First-principles data

We ran DFT-r2SCAN on Ta6RhPd (Pm-3) and found that its E_form is -0.26 eV per atom.